Computed values

[DFT-r2SCAN] InGaZnO4 [P2/m], Li on Zn's site next to Sn on In's site, Ga and Zn ordered in rows, charge 0, on the In site with 6 O at 2.17 to 2.23 Å, atom: O with 1 Li at 2.00 Å, 1 Sn at 2.05 Å and 2 In at 2.16 to 2.18 Å, 2.0 Å from the defect: ground-state Bader charge of O = -1.29 e, Δq_Bader(O) relative to the pristine bulk = -0.01 e
[r2SCAN+rVV10] amorphous SiO2 with one OH group to six Si (modelled as Si36O75H6), reaction Si-O + HCl → Si-Cl + H-O of one molecule with one Si-O bond, at one 1.59 Å bond picked as typical, with the attacked Si bonded to 4 O, and the leaving O to 2 Si at an angle of 172° to the bond, with the molecule beside it, before it reacts (remark: the glass is a bond-switching model): Bader charge on Si at the site of attack = 3.27 e, net atomic charge of the leaving O from Bader analysis = -1.65 e, net Bader charge on the reacting molecule's Cl = -0.36 e, Bader charge q(H) of the transferred atom = 0.35 e
[CCSD(T)//ωB97X-D3(BJ)] gas-phase dissociative electron attachment e⁻ + SiEt(OMe) → SiEt⁻ + OCH3 (remark: not checked against measurements): thermochemical onset at 0 K = 3.84 eV
[PBE0-D3(BJ)//ωB97X-D3(BJ)] gas-phase dissociative electron attachment e⁻ + GaMe2(GeH3) → GaMe(GeH3)⁻ + CH3 (remark: not checked against measurements): thermochemical onset at 0 K = 1.53 eV